First-principles data

| Crystal | Space group | Case | Functional | Result |
|---|---|---|---|---|
| AlSi4C4N | Pmc21 | - | HSE06 with spin-orbit coupling where it matters, at 300 K | density-of-states mass of the electrons in HSE06 0.77 mₑ |
| CuBO2 | I-4m2 | temperature: 300, grain: 20 | r2SCAN | lattice thermal conductivity in its best direction at 300 K by the Boltzmann equation in r2SCAN 116.95 W/(m K); mean lattice thermal conductivity with one isotope of each element at 300 K by the Boltzmann equation in r2SCAN 102.10 W/(m K); share of the heat-carrying phonons' scattering that is by four-phonon collisions at 300 K by the Boltzmann equation in r2SCAN 13.4 %; free path beyond which half of the heat is carried at 300 K by the Boltzmann equation in r2SCAN 66.0 nm; lattice thermal conductivity along a at 300 K by the Boltzmann equation in r2SCAN 116.95 W/(m K); lattice thermal conductivity along b at 300 K by the Boltzmann equation in r2SCAN 116.95 W/(m K) |
| Y4TaN5 | I4 | - | r2SCAN | magnetic moment 0.0 μB/atom |
| ordered Ga0.25Al1.75Te3 | Pm | - | r2SCAN+rVV10 | bulk modulus 29 GPa |
| ordered Hf0.5Zr0.5O2 | Cmmm | temperature: 300, grain: 20 | r2SCAN | lattice thermal conductivity along c at 300 K by the Boltzmann equation in r2SCAN 27.73 W/(m K) |
| Sc3CoGa2Al9 | P4/mmm | (100) surface, no spin | r2SCAN | surface energy 1.6 J/m2 |
| WRe2C | P3m1 | - | r2SCAN | reflectance at 58.4 nm by TDDFT 44.5 %; reflectance at 30.4 nm by TDDFT 0.44 %; depth of absorption at 58.4 nm by TDDFT 4.5 nm; depth of absorption at 30.4 nm by TDDFT 22.6 nm |
| FeAlN2(120) | Pna21 | - | r2SCAN | surface energy 1.9 J/m2 |